{"compound": "tetragonal SrEuGe2N4", "space_group": "I-4", "method": "r2SCAN + SOC", "local orbital moment on Sr for spin quantisation along the c axis [μ_B]": -0.001, "local orbital moment on Eu for spin quantisation along the c axis [μ_B]": -0.020, "Sr orbital moment for magnetization along the a axis [μ_B]": -0.002, "Eu orbital moment for magnetization along the a axis [μ_B]": -0.025}
{"compound": "hexagonal Y6MnSn2", "space_group": "P-62m", "method": "r2SCAN + SOC", "local orbital moment on Mn for spin quantisation along the c axis [μ_B]": 0.001, "local orbital moment on Sn for spin quantisation along the c axis [μ_B]": 0.001, "Mn orbital moment for magnetization along the a axis [μ_B]": -0.002, "Sn orbital moment for magnetization along the a axis [μ_B]": 0.003}
{"compound": "tetragonal ScFe4Sn6", "space_group": "I-42m", "method": "r2SCAN + SOC", "local orbital moment on Fe for spin quantisation along the c axis [μ_B]": 0.062, "Sc orbital moment for magnetization along the a axis [μ_B]": 0.007, "Fe orbital moment for magnetization along the a axis [μ_B]": 0.075}
{"compound": "V5Cr", "space_group": "Cmmm", "method": "r2SCAN + SOC", "Cr orbital moment for magnetization along the b axis [μ_B]": -0.005}
{"compound": "tetragonal La2Mn2O3Se2", "space_group": "I4/mmm", "method": "r2SCAN + SOC", "local orbital moment on Mn for spin quantisation along the c axis [μ_B]": 0.004, "Mn orbital moment for magnetization along the a axis [μ_B]": 0.008}
{"compound": "orthorhombic Ti6Fe5Rh", "space_group": "Cmmm", "method": "r2SCAN + SOC", "Rh orbital moment for magnetization along the b axis [μ_B]": 0.012, "Rh orbital moment for magnetization along the a axis [μ_B]": 0.012}
{"compound": "FeRuRh6", "space_group": "P4/mmm", "method": "r2SCAN + SOC", "local orbital moment on Fe for spin quantisation along the c axis [μ_B]": 0.056, "Fe orbital moment for magnetization along the a axis [μ_B]": 0.062}
{"compound": "L12-ordered Mn3Ir", "method": "r2SCAN + SOC", "local orbital moment on Mn for spin quantisation along the c axis [μ_B]": 0.032, "local orbital moment on Ir for spin quantisation along the c axis [μ_B]": 0.029, "Ir orbital moment for magnetization along the a axis [μ_B]": -0.009}
{"compound": "VCoRhCu", "space_group": "F-43m", "method": "r2SCAN + SOC", "Rh orbital moment for magnetization along the b axis [μ_B]": 0.016, "Rh orbital moment for magnetization along the a axis [μ_B]": 0.015}
{"compound": "rhombohedral CaMn4Se8", "space_group": "R-3m", "method": "r2SCAN + SOC", "local orbital moment on Ca for spin quantisation along the c axis [μ_B]": 0.001, "Ca orbital moment for magnetization along the a axis [μ_B]": 0.002}
{"compound": "monoclinic Cr2TiS4", "space_group": "C2/m", "method": "r2SCAN + SOC", "m_L(Cr) with the spin axis along [0.01 0 1] [μ_B]": -0.015, "m_L(Ti) with the spin axis along [0.01 0 1] [μ_B]": -0.011, "Cr orbital moment for magnetization along the b axis [μ_B]": -0.015}
{"compound": "monoclinic Ni2Pt6Ge", "space_group": "C2/m", "method": "r2SCAN + SOC", "μ_orb of Ni (spins ∥ [104]) [μ_B]": 0.019, "Ni orbital moment for magnetization along the b axis [μ_B]": 0.020}
{"compound": "tetragonal SrMnCuAs2", "space_group": "I-4m2", "method": "r2SCAN + SOC", "local orbital moment on Mn for spin quantisation along the c axis [μ_B]": 0.016, "local orbital moment on As for spin quantisation along the c axis [μ_B]": 0.004, "Mn orbital moment for magnetization along the a axis [μ_B]": 0.017, "As orbital moment for magnetization along the a axis [μ_B]": 0.005}
{"compound": "tetragonal Sc2CoNiC", "space_group": "P4/mmm", "method": "r2SCAN + SOC", "C orbital moment for magnetization along the a axis [μ_B]": 0.002}
{"compound": "monoclinic Ca3Fe2Ge4", "space_group": "C2/m", "method": "r2SCAN + SOC", "m_L(Fe) with the spin axis along [1 0 −0.39] [μ_B]": 0.065, "m_L(Fe) with the spin axis along [0.40 0 1] [μ_B]": 0.073}
{"compound": "tetragonal VFePd6", "space_group": "P4/mmm", "method": "r2SCAN + SOC", "local orbital moment on V for spin quantisation along the c axis [μ_B]": 0.018, "local orbital moment on Fe for spin quantisation along the c axis [μ_B]": 0.060, "V orbital moment for magnetization along the a axis [μ_B]": 0.016, "Fe orbital moment for magnetization along the a axis [μ_B]": 0.057}
{"compound": "orthorhombic YFe2In", "space_group": "Pmma", "method": "r2SCAN + SOC", "local orbital moment on Y for spin quantisation along the c axis [μ_B]": -0.009, "local orbital moment on In for spin quantisation along the c axis [μ_B]": 0.002, "Y orbital moment for magnetization along the a axis [μ_B]": -0.006, "In orbital moment for magnetization along the a axis [μ_B]": -0.003}
{"compound": "orthorhombic MnRhPt3", "space_group": "Cmcm", "method": "r2SCAN + SOC", "Mn orbital moment for magnetization along the b axis [μ_B]": 0.035, "Rh orbital moment for magnetization along the b axis [μ_B]": 0.021, "local orbital moment on Mn for spin quantisation along the c axis [μ_B]": 0.034, "local orbital moment on Rh for spin quantisation along the c axis [μ_B]": 0.002}
{"compound": "Ni5Pt2Cu2", "space_group": "C2/m", "method": "r2SCAN + SOC", "m_L(Pt) with the spin axis along [0.62 0 1] [μ_B]": 0.086, "m_L(Cu) with the spin axis along [0.62 0 1] [μ_B]": -0.004, "m_L(Pt) with the spin axis along [−0.40 0 1] [μ_B]": 0.107, "m_L(Cu) with the spin axis along [−0.40 0 1] [μ_B]": -0.001}
{"compound": "monoclinic V3Te4Se2", "space_group": "C2/m", "method": "r2SCAN + SOC", "Se orbital moment for magnetization along the b axis [μ_B]": 0.006}
{"compound": "NiPt2Cu", "space_group": "R-3m", "method": "r2SCAN + SOC", "local orbital moment on Ni for spin quantisation along the c axis [μ_B]": 0.045, "local orbital moment on Pt for spin quantisation along the c axis [μ_B]": 0.021, "Ni orbital moment for magnetization along the a axis [μ_B]": 0.011, "Pt orbital moment for magnetization along the a axis [μ_B]": 0.047, "Cu orbital moment for magnetization along the a axis [μ_B]": -0.007}
{"compound": "Hf2VFeAl2", "space_group": "Amm2", "method": "r2SCAN + SOC", "V orbital moment for magnetization along the b axis [μ_B]": -0.067}
{"compound": "orthorhombic FeRh5", "space_group": "Cmmm", "method": "r2SCAN + SOC", "Fe orbital moment for magnetization along the a axis [μ_B]": 0.058, "Fe orbital moment for magnetization along the b axis [μ_B]": 0.056}
{"compound": "tetragonal Ir2CrAl", "space_group": "I4/mmm", "method": "r2SCAN + SOC", "m_L(Cr) with the spin axis along [0 1 0.15] [μ_B]": 0.066}